Computed values

With DFT (PBEsol), we obtain for BeAuVO₄ [I4̄, tetragonal] (on the lattice of BeAgVO4) (remark: doubtful) a mean electronic relative permittivity of 6.360 and a long-wavelength refractive index (mean over directions) of 2.522.